Simulation summary

* Ta₂PdS₆ in No. 12, Si_{S} defect (site 3 of 3), 1-in-18 replacement: PBEsol+DMFT largest screened d-shell local moment in the paramagnetic phase 0.028 Bohr magnetons, max. d-shell μ_inst 0.855 Bohr magnetons
* yttrium fluoroselenide(11-20) in No. 194, film thickness 3.9 Å: HISS calculated smallest valence-to-conduction band gap at the same k-point 2.833 eV